DFT results

- SnGeSSe [Pm], sheet, 1 layer: LDA theoretical band gap 0.98 eV
- GeSiO4(100) surface [Pmn21], 7.0 Å thick: HSE06@PBE theoretical band gap 2.84 eV